Calculated properties

compound; space group; functional; result
C23H28N2O5; C2; r²SCAN+rVV10; "shear modulus μ 4.6 GPa; Young's modulus E 12.1 GPa; negative ratio of transverse to axial strain 0.31; density 1.33 g/cm³; bulk modulus B 9.9 GPa; Ranganathan–Ostoja-Starzewski anisotropy index 4.3"
IrZrHf2; Cmcm; r2SCAN meta-GGA; "unscreened Drude ħω_p 3.55 eV; minimum unscreened ħω_p over polarizations 2.41 eV; ħω of the lowest plasmon 16.00 eV; plasmonic quality factor −ε_1/ε_2 at 633 nm 0.03; α_s (opaque sample) 41 %; visible light transmittance of a 10 nm film 23 %"
ScPS; Pnma; r2SCAN meta-GGA; "onset of interband transitions 0.54 eV; α_s (opaque sample) 60 %; visible light transmittance of a 10 nm film 34 %; spectral width of the indefinite-permittivity range 0.00 eV; average interband dielectric loss factor ε″ over the 800–2500 nm band 4.4"
Na2CdMnBr6; R3; r²SCAN+U+rVV10 shifted to the HSE06 gap; "static index of refraction (electronic only) 1.89; high-frequency dielectric constant 3.58; index of refraction at 589 nm 1.95; birefringence Δn at long wavelengths 0.003; birefringence (λ = 589 nm) 0.006; Abbe number (ν_d) 22"
MgEuK2Sb2; Pmc21; r²SCAN+rVV10; "average Bader volume per K atom 23.3 Å3; average Bader volume per Eu atom 23.7 Å3; average Bader volume per Mg atom 8.6 Å3; average Bader volume per Sb atom 57.8 Å3"
Tb2O2S; P-3m1; r2SCAN meta-GGA; "electron DOS effective mass 1.0 m_e; effective density of states in the conduction band at room temperature 2.7e+19 cm^-3; gap to the next-higher conduction band 2.21 eV; effective mass of holes 1.1 m_e; hole density-of-states effective mass 2.8 m_e; N_V (300 K) 1.2e+20 cm^-3"
Mo3AlSr6O14; C2; r²SCAN+U; "nearest-neighbour Al–O distance 1.90 Å; nearest-neighbour Mo–O distance 1.90 Å; nearest-neighbour Sr–O distance 2.41 Å"
PdIr2Ti3; P4/mmm; r2SCAN meta-GGA; average volume per atom 15 Å3/atom